Computed values

Crystal  Space group  Case  observed  Functional  Remark  Result
manganese iron chloride MnFeCl4  -  isolated sheet  -  PBE  -  work function 5.54 eV
Mn2SSe  P-6m2  -1% uniaxial strain along [1-100]  -  PBE  -  mean Fermi velocity 2.938 10⁵ m/s; largest spin moment on one atom 3.516 μB
indium gallium thallium phosphide InGa3Tl2P6  P-4m2, No. 115  -  -  PBE  doubtful: it includes the strain energy of another functional's geometry  energy of formation -0.16 eV/atom
iron digermanide  Fmmm, No. 69  -  -  PBEsol  -  energy of formation -0.18 eV/atom
hafnium tungsten nitride HfWN  Cm, No. 8  -  -  PBEsol  -  volume 13.3 Å³/atom
intermetallic Co3Cu3Al2  R-3m, No. 166  -  -  PET-OMat-S (machine-learned potential)  -  volume 11.8 Å³/atom
zirconium oxide  P42/nmc, No. 137  under biaxial strain of +3.6% in the (001) plane  -  PBEsol  -  lowest optical phonon at the zone centre (negative if imaginary) -59.63 cm⁻¹
GeHf5N8  Pm  -  -  PBEsol  -  volume 15.0 Å³/atom
rutile-type vanadium difluoride  -  under biaxial strain of +1% in the (001) plane  -  LDA  doubtful; without LO-TO splitting  top optical phonon 477 cm-1
indium aluminum nitride InAlN2  P3m1, No. 156  under biaxial strain of +0.75% in the (0001) plane  Al0.5In0.5N (alloy, wurtzite, P63mc): optical gap 2.56 eV (film, sputtered on sapphire, degenerate n-type 10^20-10^21 cm-3, Burstein-Moss shifted)  HSE06@PBE  -  theoretical band gap 2.17 eV
HfZrSiN3  P3m1, No. 156  -  -  SevenNet-l3i5 (machine-learned potential)  without LO-TO splitting  top optical phonon 724 cm-1
CuGaAl  F-43m  -  -  SevenNet-l3i5 (machine-learned potential)  -  energy of formation -0.17 eV/atom
tin lead oxide SnPbO2  Cmc21, No. 36  -  -  LDA  doubtful: it includes the strain energy of another functional's geometry  energy of formation -1.33 eV/atom
magnesium zinc oxide MgZnO2  P3m1, No. 156  -  -  PBE  -  shear modulus (Hill average) 42.34 GPa; Young's modulus (Hill average) 113.7 GPa
Si4GeC2Sn  Pm  +3% biaxial strain in the (100) plane  -  GFN1-xTB (tight binding)  -  density of states within about 0.2 eV of the Fermi level 0.278 states/eV per atom; energy relative to the unstrained cell 13.63 meV/atom; mean in-plane stress, positive in tension 4.133 GPa
calcium strontium titanium oxide CaSrTi2O6  Pmm2, No. 25  -  -  SevenNet-0 (machine-learned potential)  -  volume 12.3 Å³/atom
tungsten vanadium rhenium sulfide WV2ReS8  P-6m2, No. 187  -  -  vdW-DF-C09  doubtful  volume 16.7 Å³/atom
strontium lanthanum gallate  I4mm, No. 107  -  SrLaGaO4 (K2NiF4 type, I4/mmm): density 6.388 g/cm³  PBE  -  density 6.242 g/cm³; mean distance to the nearest neighbour 2.129 Å; lattice constant a 3.896 Å; lattice constant c 12.63 Å; mean distance from the La site to its 9 nearest neighbours 2.649 Å
InAlPSb  P3m1, No. 156  -  -  PET-OMat-S (machine-learned potential)  -  volume 28.0 Å³/atom
caesium silver antimony iodide  P4/mmm, No. 123  uniaxial strain ε = -0.75% along [110]  -  MACE-MPA-0 (machine-learned potential)  -  volume 45.7 Å³/atom
Ni4SiGe3  Pm  +2% biaxial strain in the (100) plane  -  PBE  doubtful  energy relative to the unstrained cell 6.335 meV/atom
intermetallic Be4TiV  F-43m, No. 216  under biaxial strain of +2.4% in the (110) plane  -  CHGNet 0.3.0 (machine-learned potential)  -  volume 10.6 Å³/atom
SiZrO4  I-4m2, No. 119  under biaxial strain of -2.4% in the (001) plane  unstrained SiZrO4 (phase not stated): density 4.56 g/cm³  PBE  -  lattice constant a 3.663 Å; lattice constant c 10.19 Å; density 4.453 g/cm³; mean distance to the nearest neighbour 1.836 Å; shortest distance from O to its first shell of neighbours 1.769 Å; longest distance from O to its first shell of neighbours 1.858 Å
Si2GeO6  C222, No. 21  uniaxial strain ε = +2% along [100]  -  PBE  -  theoretical band gap 4.64 eV